Computed values

cubic Laves phase LuAl2 (space group Fd-3m)
functional: r2SCAN
unscreened plasma energy of free electrons: 4.35 eV
lowest plasmon: 15.38 eV
sunlight absorbed by an opaque piece: 39 %
daylight through a 10 nm film: 11 %
mean interband ε2 from 800 to 2500 nm: 30

Sr2Pd3PtAs4 (space group P-4m2)
functional: HSE06
calculated band gap with spin-orbit coupling: 0.00 eV